Simulation summary

[PBE0] Rb2CaF4 (I4/mmm): elastic stiffness c33 = 69.76 GPa, elastic stiffness c44 = 14.06 GPa, ν (Hill average) = 0.284, polycrystalline P-wave velocity = 4.287 km/s, S-wave velocity of the polycrystalline material = 2.356 km/s, Debye temperature ΘD from the average sound velocity = 288.1 K
[r2SCAN] MgLu2HfO6 (R3): elastic stiffness c33 = 203.6 GPa, elastic stiffness c44 = 76.81 GPa, ν (Hill average) = 0.283, polycrystalline P-wave velocity = 5.421 km/s, S-wave velocity of the polycrystalline material = 2.980 km/s, Debye temperature ΘD from the average sound velocity = 427.1 K
[PBEsol] InAlB2N4 (I-42m): elastic stiffness c33 = 454.1 GPa, elastic stiffness c44 = 156.9 GPa, ν (Hill average) = 0.254, hardness (Vickers, empirical estimate) = 21.33 GPa, polycrystalline P-wave velocity = 9.185 km/s, S-wave velocity of the polycrystalline material = 5.272 km/s
[r²SCAN+rVV10] ZrTi2Te6 (P-31m): elastic stiffness c33 = 37.26 GPa, elastic stiffness c44 = 15.10 GPa, ν (Hill average) = 0.227
[PBEsol] Y3Hg2Ga (P4/mmm): elastic stiffness c33 = 96.09 GPa, elastic stiffness c44 = 46.28 GPa, ν (Hill average) = 0.317, polycrystalline P-wave velocity = 3.643 km/s, S-wave velocity of the polycrystalline material = 1.886 km/s, Debye temperature ΘD from the average sound velocity = 218.6 K
[HSE06] TaNi2Si2 (I4/mmm): elastic stiffness c33 = 345.4 GPa, elastic stiffness c44 = 101.4 GPa, ν (Hill average) = 0.314, polycrystalline P-wave velocity = 6.085 km/s, S-wave velocity of the polycrystalline material = 3.170 km/s, Debye temperature ΘD from the average sound velocity = 453.8 K
[PBEsol] Bi3O4Br (P4/mmm): elastic stiffness c33 = 74.70 GPa, elastic stiffness c44 = 24.14 GPa, ν (Hill average) = 0.279, polycrystalline P-wave velocity = 3.558 km/s, S-wave velocity of the polycrystalline material = 1.969 km/s, Debye temperature ΘD from the average sound velocity = 250.2 K
[LDA] Sr2CdSe2F2 (P-4m2): elastic stiffness c33 = 81.65 GPa, elastic stiffness c44 = 34.17 GPa, ν (Hill average) = 0.292, polycrystalline P-wave velocity = 4.326 km/s, S-wave velocity of the polycrystalline material = 2.345 km/s, Debye temperature ΘD from the average sound velocity = 282.4 K